DFT results

MoMn<sub>2</sub>Si in Fm-3m | r2SCAN meta-GGA (remark: without LO-TO splitting) | highest phonon wavenumber at q = 0 (without LO–TO splitting): 342 1/cm
Sr<sub>2</sub>LaFeO<sub>6</sub> in Fm-3m, with the lattice vectors of Ba<sub>2</sub>LaFeO<sub>6</sub> | r2SCAN meta-GGA (remark: without LO-TO splitting) | highest phonon wavenumber at q = 0 (without LO–TO splitting): 710 1/cm
PbNb<sub>2</sub>O<sub>6</sub> (lead metaniobate) in C2/m, ε<sub>biax</sub> = -3% in the (001) plane | HSE06 hybrid DFT | computed bandgap: 4.02 eV
In<sub>2</sub>Ga<sub>3</sub>P<sub>3</sub>Te<sub>3</sub> in Pmm2 | DFT-LDA | mean atomic volume: 25.7 A^3/atom
La4SiGeS2 in I-4m2 | PET-OMat-S (machine-learned potential) | bulk elastic modulus: 64 GPa
orthorhombic ZnSiN2 in Pna21 | HISS | computed bandgap: 5.79 eV
CdCuGe2P4 in I-4 | PET-OMat-S (machine-learned potential) | Hill shear modulus: 30.46 GPa | aggregate Young's modulus Y (VRH): 80.02 GPa | elastic modulus C<sub>11</sub>: 98.35 GPa | elastic modulus C<sub>12</sub>: 62.48 GPa | elastic modulus C<sub>13</sub>: 57.24 GPa | elastic modulus C<sub>33</sub>: 94.03 GPa
Sc2HfVO in P4/mmm, on the lattice of Sc2HfNbO | r2SCAN+SOC | computed bandgap: 0.00 eV
TiZrIn in P6<sub>3</sub>/mmc | MS1 | D(E) averaged from about 0.2 eV below to about 0.2 eV above E<sub>F</sub>: 1.101 states/eV per atom
Na4Zr2Se3S3 in Cm | HSE06 hybrid DFT | formation energy: -1.47 eV atom⁻¹
Mg<sub>2</sub>CuGaS<sub>4</sub> in I-42m | PET-OMAD-S (machine-learned potential) | mean atomic volume: 20.3 A^3/atom
RbGaF<sub>4</sub> in P4/mmm | HSE06 hybrid DFT | formation energy: -2.88 eV atom⁻¹
NaHS (sodium hydrosulfide) in P2<sub>1</sub>/m | HSE12 | computed bandgap: 4.72 eV
CdHgSTe in Pmm2 | PET-OMAD-S (machine-learned potential) (remark: without LO-TO splitting) | highest phonon wavenumber at q = 0 (without LO–TO splitting): 259 1/cm
Ta<sub>2</sub>HfW<sub>5</sub> in Pmm2 | r2SCAN+SOC | D(E) averaged from about 0.2 eV below to about 0.2 eV above E<sub>F</sub>: 0.865 states/eV per atom
PbZn<sub>4</sub>Se<sub>5</sub> in Imm2 | DFT (PBEsol) (remark: without LO-TO splitting) | highest phonon wavenumber at q = 0 (without LO–TO splitting): 222 1/cm
HfSn<sub>3</sub>O<sub>8</sub> in Pmmm | r2SCAN meta-GGA | lattice parameter along the a axis: 3.202 Å | unit-cell parameter b: 6.755 Å | c: 6.782 Å | D<sub>calc</sub>: 7.500 g/cm³ | mean nearest-neighbour distance: 2.068 Å
CdGaAsS in R3m | DFT-LDA | Debye characteristic temperature from elastic data: 282.0 K
SrSnWO<sub>6</sub> in P312 | HSE06 hybrid DFT | computed bandgap: 4.08 eV
GePb3 in I-42d | MACE-MPA-0 (machine-learned potential) | mean atomic volume: 37.2 A^3/atom
In3BP3Sb in Amm2 | evGW0@PBEsol | computed bandgap: 0.76 eV
CsRbAu<sub>2</sub>Te<sub>2</sub>Se<sub>4</sub> in C2, uniaxial strain ε = -0.5% along [100] | HSE06 hybrid DFT | computed direct band gap: 2.032 eV
TiZn<sub>5</sub> in P2/m | HSE06 hybrid DFT | computed bandgap: 0.00 eV
HfZrO<sub>4</sub> (HZO) in P2<sub>1</sub>/m | DFT (PBEsol) | computed bandgap: 4.44 eV